First-principles data

| compound | symmetry | case | method | remark | result |
|---|---|---|---|---|---|
| H-covered InN(000-1) surface | - | reaction AlCH3(g) + H* → AlH(CH3)* (insertion in a surface bond) at a surface N atom, 3/4 ML H, 1.30 nm² supercell | r2SCAN+rVV10 | - | zero-point vibrational contribution to the activation energy out of the adsorbed precursor state -0.17 eV; ΔZPE of the transition state relative to the separated reactants -0.09 eV; zero-point vibrational energy (ZPVE) correction to the adsorption energy of the reactant before it reacts 0.08 eV; ZPE contribution to the overall reaction energy, from the separated reactants to the product -0.01 eV |
| diamond cubic Si | Fd-3m | substitutional sulfur dopant paired with a substitutional bismuth dopant, global-minimum configuration found for each charge state | HSE | - | defect level E(+1/0) − E_v, hydrostatic strain with ΔV/V₀ = -1.5% 1.021 eV; defect level E(+1/0) − E_v, hydrostatic strain with ΔV/V₀ = +1.5% 1.038 eV; ε(+1/0) − E_VBM at -2% (001) biaxial strain, lowest-energy orientation 0.834 eV; ε(+1/0) − E_VBM for the lowest-energy orientation under [110] uniaxial stress at -1% strain 0.950 eV; ε(+1/0) − E_VBM for the lowest-energy orientation under [110] uniaxial stress at +1% strain 1.005 eV |
| monoclinic HfO₂ | P2₁/c | hafnium-site lutetium, charge +1, spin 1, about C1 symmetry, nucleus: O with 3 Hf at 2.05 to 2.15 Å, 2.66 Å from the atom with the most spin | HSE | a lower, rearranged state exists; the sign means little, as η is near 1 | nuclear quadrupole coupling constant of ¹⁷O -1.00 MHz; asymmetry of the EFG tensor 0.91 |
| clean GaN(10-10) slab | - | N atom (bonded to H and 2 C, and to Ga of the surface; donating an H bond to N) of intact adsorbed HNMe2, coverage = 1.01/nm2 | PBEsol ΔSCF on r2SCAN+rVV10 geometries | its lab check passed, but had no case like this | E_B(N 1s) (adsorbate-free surface E_vac = 0, calibrated to one experimental line) 405.39 eV; XPS chemical shift of N 1s from the substrate component 3.31 eV |
| amorphous mixed oxide of indium, gallium and zinc in the atomic proportions 2:1:3 | - | O atom (bonded to 1 In, 1 Ga and 2 Zn; 3.60 Å from the defect) at an O vacancy (charge +2; the missing O was bonded to 1 In, 1 Ga and 2 Zn; nearest metals Zn at 2.1 Å, Zn at 2.3 Å, In at 2.4 Å, Ga at 2.4 Å and Zn at 3.3 Å) | r²SCAN | such values missed their lab check; a learned potential made the glass; the sign means little, as η is near 1 | NQCC C_Q for ¹⁷O 1.83 MHz; asymmetry η_Q of the quadrupole coupling tensor 0.93 |
| (CH₃)₂NNH₂(ads) → CH₃N(CH₂)NH₂(ads) + H(ads) on Ir(111) at a Cl precoverage of 7.8 nm⁻² | - | in-plane cell area 1.03 nm² | r2SCAN+rVV10//rev-vdW-DF2 | the same calculation in rev-vdW-DF2 missed its lab check on clean surfaces' barriers; the search may have missed a lower arrangement of the layer | activation energy from the adsorbed reactant 0.80 eV; transition-state destabilization relative to the clean surface, both energies referenced to the gas (positive = less stable) 0.63 eV |
| a-InGaZnO₄ model prepared by cooling at 3 K/ps | - | O atom (bonded to 2 Ga and 2 Zn at 1.88 to 2.09 Å), undefected host, quenched structure no. 6 | HSE06 on r2SCAN geometries | such values missed their lab check; a learned potential made the glass | NQCC C_Q for ¹⁷O 1.79 MHz |
| rutile GeO₂ | - | germanium vacancy paired with germanium-site antimony, charge -2, spin 1/2, about C1 symmetry, nucleus: Ge with 6 O at 1.85 to 1.91 Å, 1.91 Å from the atom with the most spin | DD-PBE0 on HSE06 geometries | the isotropic part lacks core polarization | isotropic component of the germanium-73 hyperfine tensor 11.7 MHz; ⁷³Ge dipolar hyperfine constant T (A∥ = a_iso + 2T) -0.23 MHz |
| single Ni adatom at a densely packed step edge of W(110) | - | - | transition-state theory on PBEsol with r2SCAN+rVV10's prefactor | the same calculation in r2SCAN+rVV10 missed its lab check on barriers | hop frequency per pathway for crossing the descending step at 25 °C 0.0060 s⁻¹; hop frequency per pathway for crossing the descending step at 100 °C 4.8 s⁻¹; hop frequency per pathway for crossing the descending step at 250 °C 9600 s⁻¹; hop frequency per pathway for crossing the descending step at 400 °C 650000 s⁻¹ |
| zircon (ZrSiO₄) | - | oxygen vacancy paired with zirconium-site lanthanum, charge -2, spin 1/2, about Cs symmetry, nucleus: Zr with 7 O at 2.13 to 2.32 Å, with the most spin | DD-PBE0 on HSE06 geometries | hardly checked against measurements for such a metal; the orbital term is left out, and may be large; the isotropic part lacks core polarization | b(⁹¹Zr) (axial hf coupling, A∥ = a + 2b) -19.3 MHz |
| SiO₂(101) (α-cristobalite, 4.9 single silanols/nm²) | - | band of the rock of CH3 bonded to Si (mixed with the antisymmetric Si-C stretch of CH3 bonded to Si; the 3rd highest in wavenumber of 3 such; 2 modes per cell) at the reacting site before the step O-SiMe3* + Sn(NMe2)4 → O-Sn(NMe2)3* + SiMe3(NMe2) (earlier: SiMe3(NMe2) binds at O-H and loses NMe2 as HNMe2), in-plane cell area of 1.6 nm² | GGA-PBEsol | not checked against measurements | per-cell infrared absorption intensity for light polarized normal to the surface 0.2 km/mol |
| wurtzite AlN | - | aluminum-site lithium, charge -1, spin 1/2, about C3v symmetry, nucleus: Al with 4 N at 1.85 to 1.91 Å, 4.92 Å from the atom with the most spin, mean of 3 alike | DD-PBE0 on HSE06 geometries | - | ²⁷Al C_Q -4.13 MHz; Voronoi spin population of the atom 0.002 electrons |
| hydroxylated bixbyite In2O3(111), with 3.4 bridging OH per nm² | - | reaction O-InMe2* + O3 → O-InMe(OOOMe)* (oxidant's insertion; following O-H* + InMe3 → O-InMe2* + CH4; the grafted In is bonded to one O and one OH of the surface), 1.78 nm² cell | ωB97M-V//r2SCAN+rVV10 | not checked against measurements; the surface has already gained unpaired spins | adsorption energy before reaction (negative if bound) -0.75 eV |
| single Co adatom on the Al(110) surface | - | - | r2SCAN+rVV10 | - | closest Al separation at the diffusion saddle point (lowest-barrier hop) 2.30 angstrom; elevation above the unadsorbed surface's outermost atom at the activated state of the easiest hop 0.59 angstrom; Bader charge at the saddle point for the most favorable hop -2.09 e; Hirshfeld spin moment (absolute value) of the diffusing adatom at the top of the lowest hopping barrier 1.27 μB |
| Al₂O₃ (amorphous, OH-terminated, rearranged) with Br substituted for OH at an areal density of 1.8 nm⁻² | - | reaction OH(surface) + HBr(g) → Br(surface) + H2O(g), surface area of 1.11 nm² per cell | RPBE//r2SCAN+rVV10 | not checked against measurements; a rebuilt layer, which a real surface needn't reach; one patch of a glass that a learned potential made | average reaction energy from 0.9 per nm² to this coverage 0.52 eV |
| bare β-Ga₂O₃ (010) surface | - | Hf atom (bonded to 3 N and C, and to 2 O of the surface) of intact adsorbed HfCp(NMe2)3, coverage = 0.73/nm2 | r2SCAN on r2SCAN+rVV10 geometries | the surface is metastable, as it has a lower form; partly dissociated, with a bond stretched by over 18%; a bond of the surface opens | Bader charge on Hf in the ground state 2.48 e; final-state Bader charge of Hf, including the core-hole charge 2.44 e; adsorbate Bader electron gain in the core-hole state (overstates charge transfer) 0.39 |